Within PBE, BiPd4 in I4/m is found to have a net magnetization of 0.00 Bohr magnetons per atom. Within r2SCAN, cubic dizirconium carbide in Fd-3m is found to have a net magnetization of 0.00 Bohr magnetons per atom.